Formula; Symmetry; Method; Bulk modulus [GPa]; experiment
AuCrSe2; R-3m; r²SCAN; 70; -
AlPtZn2; P6_3/mmc; r²SCAN; 137; -
CuNi2; I4/mmm; r²SCAN; 198; -
Ag2ScZn; Fm-3m; r²SCAN; 98; -
MgO4PtZn; Imma; r²SCAN; 162; -
Pd8Al; I4/mmm; r²SCAN; 185; -
B3N6NaSr4; Im-3m; r²SCAN; 79; -
As2CrRu; Pmn2_1; r²SCAN; 140; -
O6PdSe2Sr; C2/c; r²SCAN; 49; -
P2Ru2Sr; I4/mmm; r²SCAN; 96; -
Hf3Lu4O12; P-1; r²SCAN; 182; -
Ba2NPtRh; P4/mmm; r2SCAN+rVV10; 75; -
orthorhombic CuGeO3; Pmma; r2SCAN+rVV10; 64; bulk modulus 40 GPa
CoSc3Zn2; P4/mmm; r²SCAN; 87; -
AgGa2SrZn; I-4m2; r²SCAN; 61; -
CsCuNd2Se4; Cmcm; r2SCAN+rVV10; 48; -
Y2AgTe; Cmcm; r2SCAN+rVV10; 68; -
Ba2Cu3O6Sm; P4/mmm; r²SCAN; 105; -
KV(HPO3)2; Cmc21; r2SCAN+U; 55; -
MnPd3Pt3; R-3; r²SCAN; 204; -
Fr2Np2O7; C2/m; r²SCAN; 51; -
Ba5Rh2; C2/c; r²SCAN; 18; -
C14H14CoN2O8; P-1; r2SCAN+rVV10; 30; -
Cu2HgO4; I41/amd; r²SCAN; 66; -